{"formula": "NaTi₃N₄", "sg": "R3̄m", "xc": "r2SCAN", "magnetic moment [μB per atom]": 0.00}
{"formula": "BiNbO₄", "sg": "Cc", "xc": "r2SCAN", "magnetic moment [μB per atom]": 0.00}
{"formula": "Ni₄MnRe₂As₄TeO₂₆", "sg": "P3", "xc": "r2SCAN+U+rVV10", "remark": "the magnetic order is undecided", "magnetic moment [μB per atom]": 0.08}
{"formula": "KY₂PS₂", "sg": "P3̄m1", "xc": "r2SCAN", "magnetic moment [μB per atom]": 0.00}
{"formula": "Zn₅Ga₁₆Sn₃SbAs₂₃", "sg": "P1", "xc": "r2SCAN", "magnetic moment [μB per atom]": 0.00}
{"formula": "Na₅WSbSe₂S₆", "sg": "I4̄", "xc": "r2SCAN", "magnetic moment [μB per atom]": 0.00}
{"formula": "HoOs₂B₂", "sg": "Fddd", "xc": "r2SCAN", "remark": "4f moments left out", "magnetic moment [μB per atom]": 0.00}
{"formula": "Al₄N₅H₃", "sg": "P3", "xc": "r2SCAN", "magnetic moment [μB per atom]": 0.00}
{"formula": "SiSe", "sg": "Cmcm", "xc": "HSE06+D3", "magnetic moment [μB per atom]": 0.00}
{"formula": "PdHgAl", "sg": "P4mm", "xc": "r2SCAN", "magnetic moment [μB per atom]": 0.00}
{"formula": "ThAl2", "sg": "I41/amd", "xc": "r2SCAN", "magnetic moment [μB per atom]": 0.00}
{"formula": "Cd₂AlTaO₆", "sg": "R3", "xc": "r2SCAN", "magnetic moment [μB per atom]": 0.00}
{"formula": "Ta₂W₄Mo₃", "sg": "I4mm", "xc": "r2SCAN", "magnetic moment [μB per atom]": 0.00}
{"formula": "Co₄AlN₅", "sg": "I4̄", "xc": "r2SCAN", "magnetic moment [μB per atom]": 0.00}
{"formula": "Ca₅In₂O₆", "sg": "R3̄m", "xc": "r2SCAN", "magnetic moment [μB per atom]": 0.00}
{"formula": "Sc₄Hf₃WN₈", "sg": "R3̄m", "xc": "PBEsol", "magnetic moment [μB per atom]": 0.00}
{"formula": "MgZn₃O₄", "sg": "I4̄2m", "xc": "r2SCAN+rVV10", "magnetic moment [μB per atom]": 0.00}
{"formula": "HoGaO3", "sg": "Pnma", "xc": "r2SCAN", "remark": "4f moments left out", "magnetic moment [μB per atom]": 0.00}
{"formula": "MnV2O7", "sg": "R-3", "xc": "r2SCAN+U", "magnetic moment [μB per atom]": 0.00}
{"formula": "UTaO5", "sg": "Pbcm", "xc": "r2SCAN+U", "magnetic moment [μB per atom]": 0.00}
{"formula": "NbMo₂O₈F", "sg": "P2₁/m", "xc": "r2SCAN+rVV10", "magnetic moment [μB per atom]": 0.00}
{"formula": "ScZr₅GeN₂Te", "sg": "Pmmn", "xc": "PBEsol", "magnetic moment [μB per atom]": 0.00}
{"formula": "Y₃Pd₃Ga₈", "sg": "Immm", "xc": "r2SCAN", "magnetic moment [μB per atom]": 0.00}
{"formula": "CdGa2SiAs4", "sg": "I-42m", "xc": "r2SCAN+rVV10", "magnetic moment [μB per atom]": 0.00}